DFT (r2SCAN) run on potassium hexafluorovanadate(V) (space group Fm-3m) finished: D_calc = 1.95 g/cm^3, energy relative to competing phases = 29 meV atom⁻¹, cohesive energy = 4.41 eV per atom
r2SCAN+rVV10 run on InCrSe3 (space group R3m) finished: D_calc = 5.86 g/cm^3, cohesive energy = 3.58 eV per atom, electronic density of states at the Fermi level N(E_F) = 0.068 per eV per atom
DFT (r2SCAN) run on Ba2EuMoO6 (space group Fm-3m) finished: D_calc = 6.65 g/cm^3, energy relative to competing phases = 7 meV atom⁻¹, cohesive energy = 5.81 eV per atom, electronic density of states at the Fermi level N(E_F) = 0.35 per eV per atom
DFT-PBE run on YMg2Ni (space group Cmcm) finished: formation energy = -0.25 eV per atom
r2SCAN+rVV10 run on Ag2IrCl6 (space group R-3) finished: maximum atomic magnetic moment μ_max = 0.42 Bohr magnetons, saturation magnetic polarisation J_s = 0.06 T, abs((N_↑ − N_↓)/(N_↑ + N_↓)) at E_F = 91 %, ferromagnetic stabilization energy relative to the lowest competing magnetic order = 12 meV per magnetic atom
hybrid DFT (HSE06) run on Cs2MgSn3Ge (space group R3m) finished: computed VBM–CBM gap = 0.90 eV
DFT (r2SCAN) run on La3Ag4Sn4 (space group Immm) finished: computed VBM–CBM gap = 0.00 eV
hybrid DFT (HSE06) run on monoclinic sodium azide finished: computed direct band gap = 5.80 eV
DFT (r2SCAN) run on ErPd2Pb (space group Fm-3m) (remark: 4f levels left out) finished: computed VBM–CBM gap = 0.00 eV
r2SCAN+rVV10 run on Be3ONF (space group R3m) finished: D_calc = 2.92 g/cm^3, energy relative to competing phases = 21 meV atom⁻¹, cohesive energy = 5.76 eV per atom
DFT (r2SCAN) run on K2MoO3F (space group I4mm) finished: maximum atomic magnetic moment μ_max = 0.33 Bohr magnetons, saturation magnetic polarisation J_s = 0.00 T, abs((N_↑ − N_↓)/(N_↑ + N_↓)) at E_F = 0.0 %, ferromagnetic stabilization energy relative to the lowest competing magnetic order = -15 meV per magnetic atom
DFT (r2SCAN) run on Ba2ScRuO6 (space group P4/mmm) finished: computed VBM–CBM gap = 0.00 eV
DFT (r2SCAN) run on MnCo2B3 (space group Pnma) finished: maximum atomic magnetic moment μ_max = 2.35 Bohr magnetons, saturation magnetic polarisation J_s = 0.00 T, abs((N_↑ − N_↓)/(N_↑ + N_↓)) at E_F = 0.0 %, ferromagnetic stabilization energy relative to the lowest competing magnetic order = -9 meV per magnetic atom
DFT (r2SCAN) run on NiPtS2 (space group P42/m) finished: volume = 15.8 Å^3/atom
DFT (r2SCAN) run on TaMnCoAl (space group F-43m) finished: volume = 12.8 Å^3/atom
r2SCAN+rVV10 run on PbPdF6 (space group R-3) finished: formation energy = -1.94 eV per atom